DFT results

A Ga atom (bonded to 4 O; 3.50 Å from the defect) at an O vacancy with one H 2.2 Å away (charge -1; as H on metal; the missing O was bonded to 1 Ga and 3 Zn; the metals nearest to the vacant site are Ga at 1.5 Å, Zn at 1.7 Å, Zn at 1.8 Å, Zn at 2.0 Å and Ga at 3.3 Å) in amorphous Ga-Zn-O with Ga:Zn = 1:1 was studied in LAK on r2SCAN geometries (remark: such values missed their lab check; a learned potential made the glass; metals trap two of the electrons), where its quadrupole coupling C_Q of ⁷¹Ga equals 13.4 MHz.
A Ga atom (neighbours O at 1.86, 1.88, 1.89 and 2.05 Å; H at 1.70 Å; nearest metal Ga at 2.78 Å; 1.7 Å from the defect) at an O vacancy holding one H (charge +1; as H on metal; the missing O was bonded to 1 In and 3 Ga; nearest metals Ga at 1.9 Å, Ga at 1.9 Å, Ga at 2.2 Å, In at 2.3 Å and Ga at 3.4 Å) in amorphous In-Ga-O with In:Ga = 1:2 was studied in LAK on r2SCAN geometries (remark: such values missed their lab check; a learned potential made the glass), where its quadrupole coupling C_Q of ⁷¹Ga equals -21.5 MHz and its field-gradient asymmetry η equals 0.31.
A Ga atom (bonded to 4 O at 1.79 to 1.95 Å) in amorphous Ga-Zn-O with Ga:Zn = 5:1 (defect-free, melt-quenched sample 3) was studied in r2SCAN with semicore states (remark: such values missed their lab check; a learned potential made the glass), where its quadrupole coupling C_Q of ⁷¹Ga equals 25.2 MHz.
Within LAK on r2SCAN geometries, a Ga atom (bonded to 4 O at 1.83 to 1.87 Å) (the higher in coupling of 2 such) in amorphous Ga-Zn oxide (Ga:Zn = 2:1) (defect-free, quenched sample 3) (remark: such values missed their lab check; a learned potential made the glass) is found to have a quadrupole coupling C_Q of ⁷¹Ga of -10.4 MHz.
A Ga atom (bonded to 5 O; 2.48 Å from the defect) at an O vacancy (charge +2; the missing O was bonded to 3 Ga; nearest metals Ga at 2.2 Å, Ga at 2.5 Å, Ga at 2.5 Å, Ga at 3.0 Å and Ga at 3.6 Å) in a-Ga2O3 was studied in HSE06 on r2SCAN geometries (remark: such values missed their lab check; a learned potential made the glass; the sign means little, as η is near 1), where its quadrupole coupling C_Q of ⁷¹Ga equals 12.9 MHz.
A Ga atom (bonded to 4 O at 1.81 to 1.85 Å) in amorphous In-Ga-O with In:Ga = 1:5 (defect-free, melt-quenched sample 8) was studied in r2SCAN with semicore states (remark: such values missed their lab check; a learned potential made the glass; the sign means little, as η is near 1), where its quadrupole coupling C_Q of ⁷¹Ga equals 6.6 MHz.
Within HSE06 on r2SCAN geometries, a Ga atom (bonded to 4 O; 3.73 Å from the defect) at an O vacancy holding one H (charge +1; as H on metal; the missing O was bonded to 1 In and 2 Ga; nearest metals Ga at 1.6 Å, In at 2.5 Å, Ga at 2.8 Å, Ga at 2.8 Å and In at 3.2 Å) in amorphous oxide with a metal composition of In:Ga:Zn = 2:3:1 (remark: such values missed their lab check; a learned potential made the glass; includes a lasting rearrangement of the glass) is found to have a quadrupole coupling C_Q of ⁷¹Ga of -7.9 MHz.
Within LAK on r2SCAN geometries, a Ga atom (bonded to 4 O; 3.74 Å from the defect) at an O vacancy holding one H (charge -1; as H on metal; the missing O was bonded to 1 In and 3 Ga; nearest metals Ga at 1.8 Å, Ga at 2.0 Å, In at 2.5 Å, Ga at 2.5 Å and Ga at 3.1 Å) in amorphous oxide with a metal composition of In:Ga:Zn = 1:4:1 (remark: such values missed their lab check; a learned potential made the glass; metals trap two of the electrons, and in HSE06 such forms are almost never as stable as charge +1) is found to have a quadrupole coupling C_Q of ⁷¹Ga of 23.5 MHz.
Within r2SCAN with semicore states, a Ga atom (bonded to 5 O at 1.86 to 2.10 Å) in amorphous oxide with a metal composition of In:Ga:Zn = 1:3:2 (defect-free, melt-quenched sample 6) (remark: such values missed their lab check; a learned potential made the glass) is found to have a quadrupole coupling C_Q of ⁷¹Ga of -18.2 MHz.
A Ga atom (bonded to 5 O at 1.85 to 2.09 Å) in amorphous In-Ga-O with In:Ga = 1:1 (defect-free, melt-quenched sample 6) was studied in r2SCAN with semicore states (remark: such values missed their lab check; a learned potential made the glass), where its quadrupole coupling C_Q of ⁷¹Ga equals -18.2 MHz.
A Ga atom (bonded to 4 O; 3.57 Å from the defect) at interstitial H (charge -1; as H on metal; nearest metals In at 1.8 Å, In at 2.0 Å, Ga at 2.4 Å, Ga at 3.3 Å and Ga at 3.6 Å) in amorphous In-Ga-O with In:Ga = 2:1 was studied in LAK on r2SCAN geometries (remark: such values missed their lab check; a learned potential made the glass; usually not the lowest form at this charge), where its quadrupole coupling C_Q of ⁷¹Ga equals 23.9 MHz.
Within LAK on r2SCAN geometries, a Ga atom (bonded to 5 O; to 6 O without the defect; 2.13 Å from the defect) at an O vacancy (charge 0; the missing O was bonded to 2 In and 1 Ga; nearest metals In at 1.9 Å, In at 2.1 Å, Ga at 2.1 Å, In at 3.4 Å and In at 3.5 Å) in amorphous In-Ga-O with In:Ga = 3:1 (remark: such values missed their lab check; a learned potential made the glass; it may ionize in a larger cell) is found to have a quadrupole coupling C_Q of ⁷¹Ga of -22.2 MHz.